Simulation summary

crystal	system	theory	remark	net growth per cycle of rhodium at a deposition temperature of 100 °C [atoms/nm²]	net growth per cycle of rhodium at a deposition temperature of 200 °C [atoms/nm²]
Rh thermal ALD on Rh(111) with Rh(CH2CHCH2)3 as the precursor and N2H4 as the co-reactant	doses: 10 Pa for 2 s then 100 Pa for 10 s, with 5 s purges	a mean-field microkinetic model on rev-vdW-DF2 (worse than guessing on published processes)	this model missed its lab check; the model has no sink for the precursor's carbon, so any that stays limits growth; no growth of Rh, with solid C favoured; that may be false, as this functional puts deposition too far uphill	0.00	0.062